Simulation summary

formula  symmetry  case  theory  remark  result
Mg2Pt5Ge  Pbam  (201) surface  RPBE  on (201), O next to Mg, H to Pt  dissociative adsorption barrier of gas-phase H<sub>2</sub>O (RPBE) 0.28 eV; DFT-RPBE H<sub>2</sub>O dissociation barrier relative to the adsorbed molecule 0.81 eV; RPBE energy of the H<sub>2</sub>O dissociation transition state relative to the gas-phase molecule and clean surface 0.281 eV; DFT-RPBE energy of side-by-side H<sub>2</sub>O dissociation products -0.36 eV
triclinic Co<sub>2</sub>Ni<sub>13</sub> (2-10)  P-1, #2  -  RPBE  on (2−10), next to Ni  dissociative adsorption barrier of gas-phase H<sub>2</sub>O (RPBE) 0.90 eV; DFT-RPBE H<sub>2</sub>O dissociation barrier relative to the adsorbed molecule 1.03 eV; RPBE energy of the H<sub>2</sub>O dissociation transition state relative to the gas-phase molecule and clean surface 0.903 eV; DFT-RPBE energy of side-by-side H<sub>2</sub>O dissociation products -0.19 eV
tetragonal Zr<sub>3</sub>Cd<sub>4</sub> (001)  I4/mmm, #139  -  RPBE  on the first side of (001), nearest to Cd  dissociative adsorption barrier of gas-phase H<sub>2</sub>O (RPBE) 1.18 eV; RPBE energy of the H<sub>2</sub>O dissociation transition state relative to the gas-phase molecule and clean surface 1.18 eV
cubic Ca<sub>3</sub>InO (100)  Pm-3m, #221  -  RPBE  on the Ca2O side of (100), with the saddle 0.22 eV below the gas  dissociative adsorption barrier of gas-phase H<sub>2</sub>O (RPBE) 0.00 eV
HfTa3C4  Pm-3m  (100) surface  RPBE  on the HfTaC2 side of (100), O next to Hf, H to C and Hf  dissociative adsorption barrier of gas-phase H<sub>2</sub>O (RPBE) 0.14 eV; DFT-RPBE H<sub>2</sub>O dissociation barrier relative to the adsorbed molecule 0.54 eV; RPBE energy of the H<sub>2</sub>O dissociation transition state relative to the gas-phase molecule and clean surface 0.14 eV
tetragonal Co<sub>4</sub>Ni<sub>5</sub> (301)  I4/mmm, #139  -  RPBE  on (301), next to Co  dissociative adsorption barrier of gas-phase H<sub>2</sub>O (RPBE) 0.92 eV; DFT-RPBE H<sub>2</sub>O dissociation barrier relative to the adsorbed molecule 1.05 eV; RPBE energy of the H<sub>2</sub>O dissociation transition state relative to the gas-phase molecule and clean surface 0.925 eV
orthorhombic TiTaSi (111)  Fmmm, #69  -  RPBE  on (111), with the saddle 0.43 eV below the gas  dissociative adsorption barrier of gas-phase H<sub>2</sub>O (RPBE) 0.00 eV
Heusler Co<sub>2</sub>MnGa (110)  -  -  RPBE  on (110), O next to Mn, H to Co and Mn  dissociative adsorption barrier of gas-phase H<sub>2</sub>O (RPBE) 0.37 eV; DFT-RPBE H<sub>2</sub>O dissociation barrier relative to the adsorbed molecule 0.57 eV; RPBE energy of the H<sub>2</sub>O dissociation transition state relative to the gas-phase molecule and clean surface 0.373 eV
cubic Fe<sub>2</sub>MoAl (110)  Fm-3m, #225  -  RPBE  on (110), O next to Mo, H to Fe  dissociative adsorption barrier of gas-phase H<sub>2</sub>O (RPBE) 0.39 eV; DFT-RPBE H<sub>2</sub>O dissociation barrier relative to the adsorbed molecule 0.68 eV; RPBE energy of the H<sub>2</sub>O dissociation transition state relative to the gas-phase molecule and clean surface 0.39 eV
beta-Mn-type Mo<sub>3</sub>Al<sub>2</sub>C (110)  -  -  RPBE  on (110), next to Mo  dissociative adsorption barrier of gas-phase H<sub>2</sub>O (RPBE) 0.10 eV; DFT-RPBE H<sub>2</sub>O dissociation barrier relative to the adsorbed molecule 0.74 eV; RPBE energy of the H<sub>2</sub>O dissociation transition state relative to the gas-phase molecule and clean surface 0.10 eV; DFT-RPBE energy of side-by-side H<sub>2</sub>O dissociation products -1.23 eV
ScZr4N5  I4/m  (001) surface  RPBE  on (001), with the saddle 0.08 eV below the gas  dissociative adsorption barrier of gas-phase H<sub>2</sub>O (RPBE) 0.00 eV
Heusler Co<sub>2</sub>FeGe (110)  Fm-3m, #225  -  RPBE  on (110), O next to Fe, H to Co  dissociative adsorption barrier of gas-phase H<sub>2</sub>O (RPBE) 0.57 eV; DFT-RPBE H<sub>2</sub>O dissociation barrier relative to the adsorbed molecule 0.76 eV; RPBE energy of the H<sub>2</sub>O dissociation transition state relative to the gas-phase molecule and clean surface 0.573 eV